DFT results

| crystal | system | theory | remark | log10 of the rate constant of crossing the barrier in s⁻¹ (from the adsorbed state, 25 °C) | log10 of the rate constant of crossing the barrier in s⁻¹ (from the adsorbed state, 250 °C) | log10 of the rate constant of crossing the barrier in s⁻¹ (from the adsorbed state, 600 °C) |
|---|---|---|---|---|---|---|
| (101) surface of α-cristobalite SiO2 with a single-silanol density of 4.9 nm⁻² | etch step (*NH)SiF(CH3)2 + HF(g) + NH3(g) → *NH2 + NH3(g) + SiF2(CH3)2(g) (HF breaking the last Si-N back bond, with NH3 as the proton's relay), A_cell = 1.63 nm² | transition-state theory on HSE06-D3(BJ)//r2SCAN+rVV10 | r2SCAN+rVV10 missed its lab check on barriers; a higher saddle may lie on the way; a proton is already shared or passed in the adsorbed state; the products lie above the transition state | 1.5 | 6.8 | 9.6 |